Simulation summary

The reaction Cl* + BuSH → SBu* + HCl (BuSH = butanethiol) on SiO$_{2}$(101) (α-cristobalite, 4.9 surface Cl/nm²) (1.63 nm² cell, gas at 10 Pa) was studied in transition-state theory on r2SCAN+rVV10 (remark: not checked against measurements), where its Arrhenius activation energy of desorption of the gaseous product (250 °C) equals 0.26 eV, its log10 of the prefactor of desorption of the gaseous product in s⁻¹ (250 °C) equals 14.9 and its log10 of the rate constant of desorption of the gaseous product in s⁻¹ (250 °C) equals 12.4.